Task: estimate the HSE06+D3 result for substitutional ruthenium on the copper site in orthorhombic CuC₂N₃ [Cmcm] (substituted fraction x = 1/6).
Answer: computed largest eigenvalue gap in the neighborhood of the Fermi level 2.164 eV, computed occupied-unoccupied gap 2.164 eV, total spin moment per cell 3 μ_B and largest atomic spin magnetic moment 2.419 μ_B